Simulation summary

## AlZnTi6 [#123]
r2SCAN results
plasma frequency: 2.55 eV
rms Fermi velocity: 2.18 ×10⁵ m/s
resistivity times mean free path: 17.6 ×10⁻¹⁶ Ω m²
lowest plasma frequency: 2.48 eV
highest plasma frequency: 2.68 eV
resistivity times mean free path along best axis: 15.8 ×10⁻¹⁶ Ω m²

## ordered Cs0.5K0.5CaAs [#99]
r²SCAN+rVV10 results
mean electron mass: 0.28 m_e

## WCo2Sr3O9 [#12]
r²SCAN+U results
effective density of valence states at 300 K: 1e+20 per cm³
distance to the next valence band of its spin: 0.11 eV
distance to the valence top of the other spin: 0.32 eV

## CaSeO4 [I41/a]
HSE06 results
calculated band gap: 5.78 eV